DFT results

B20 cobalt monosilicide [#198] by HSE -> volume 10.4 Å³/atom
Ga₃P₂Sb [#119] by r²SCAN -> volume 22.9 Å³/atom
ordered PbS₀.₄Se₀.₆ [#160] by r²SCAN -> volume 36.6 Å³/atom
Hf₂Mo₂CN₃ [#123] by GGA-PBEsol -> volume 10.7 Å³/atom
ordered CaS₀.₇₅Se₀.₂₅ [#123], at 0.5 GPa by LDA -> volume 22.4 Å³/atom
ScNi₂Si [#194] by GGA-PBEsol -> volume 13.4 Å³/atom
LaInSi₂ [#164], biaxially strained by -1.5% in the (112̄0) plane by r²SCAN+SOC -> volume 23.3 Å³/atom
YMgPt₂Sb₂ [#115] by GGA-PBEsol -> volume 22.1 Å³/atom
AgYTe₂ [#160] by r²SCAN+SOC -> volume 36.7 Å³/atom
TlGaPBi [#9] by r²SCAN+D3(BJ) -> volume 28.7 Å³/atom
Hf₃Au₆Zn₂Ga [#71] by HSEsol -> volume 17.2 Å³/atom
ordered CdS₀.₆Te₀.₄ [#44] by r²SCAN -> volume 28.9 Å³/atom